[GGA-PBEsol] Ti2CSn MAX phase (P63/mmc), Sb substituting for Sn, under +1.6% of biaxial strain in the (0001) plane (on the ordered crystal's own axes), 1 in 8: density of states within about 0.4 eV of the Fermi level = 0.509 states/eV per atom
[GGA-PBEsol] ζ-Nb₂O₅: formation energy = -2.7 eV/atom; vs lab value: Nb2O5 (phase not stated): formation enthalpy -1900 kJ/mol (298 K)
[GGA-PBEsol] TaNO (C2/m), (100) surface, 12.4 Å film: electron affinity = 4.7 eV
[PET-MAD-S 1.6 (machine-learned potential)] Sn3GeTe4 (Pm-3m): volume = 31 Å³/atom
[GGA-PBE] YSc4N5 (R-3m): lattice constant a = 3.248 Å, lattice constant c = 39.77 Å
[MACE-MPA-0 (machine-learned potential)] Al₄GaInN₆ (Cm), O atom occupying a N lattice site (site 1 of 6), substitution level 1/24: substitution energy = -2.4 eV
[LDA] Al₂GaP₃(11-20) (P3m1), 5.8 Å thick: surface energy = 1.1 J/m2
[GGA-PBEsol] GaIn₃Sb₄ (P-43m) (remark: doubtful: it includes the strain energy of another functional's geometry): energy of mixing from InSb and GaSb in the F-43m structure = 10.03 meV/atom